According to WC, PdCu7 (space group Pmmm) (remark: doubtful: it includes the strain energy of another functional's geometry) has a formation energy of -0.02 eV per atom.
According to DFT-PBEsol, trigonal MnNiTe2(10-10) surface (space group P-3m1, trigonal) (3.5 Å thick) has a density of states within about 0.2 eV of the Fermi level of 0.727 states/eV per atom, a spin polarisation near the Fermi level of -26.82 % and a largest spin moment on one atom of 3.715 μB.
At the DFT-PBEsol level, the (100) surface of tetragonal LaC2 (space group I4/mmm) (7.8 Å film) shows a work function of 2.89 eV.
According to DFT-PBEsol, a Ge substitutional on In (Ge_In) in α′-Ag3In (1 of 8 replaced) has a substitution energy of 0.63 eV.
According to r2SCAN+D3(BJ)-ATM, rhombohedral Ca2NCl(11-20) surface (space group R-3m, rhombohedral) (10.9 Å thick) has a surface energy of 1.21 J/m².
According to PBE0@PBE, an atomically thin sheet of monoclinic ordered Hf0.5Zr0.5S2 (space group C2/m, monoclinic) (2-layer) has a calculated smallest direct gap of 2.676 eV.
At the DFT-PBEsol level, trigonal Si3Ge2Sn (space group P3m1, trigonal) (remark: doubtful) shows a shear modulus (Hill average) of 42.85 GPa, a Young's modulus (Hill average) of 107.3 GPa, an elastic constant C11 of 129.9 GPa, an elastic constant C12 of 50.28 GPa, an elastic constant C13 of 33.78 GPa and an elastic constant C33 of 153.8 GPa.
According to DFT-PBE, tetragonal KInS2(1 1 0) surface (space group I-42d, tetragonal) (5.1 Å thick) has a calculated band gap of 2.77 eV.
According to PW91, a neutral La vacancy in La2Al2I (space group P63/mmc) (30-atom cell, from the pure elements) (remark: doubtful: it includes the strain energy of another functional's geometry) has a formation energy of 2.46 eV.
At the HSE06@PBE level, triclinic YInAl6O12 (space group P1, triclinic) shows a calculated band gap of 5.18 eV.
According to DFT-PBE, tetragonal Al5N3As2(1 0 0) surface (space group I-4m2, tetragonal) (7.1 Å thick) has a mean distance to the nearest neighbour of 2.034 Å, a distance between the film's outermost nuclei of 6.643 Å and a shortest distance between two atoms of 1.872 Å.
At the PBE+D3(BJ) level, an atomically thin sheet of monoclinic HfPtS4 (space group P2/m, monoclinic) (1-layer-thick film) shows a formation energy of -0.89 eV per atom.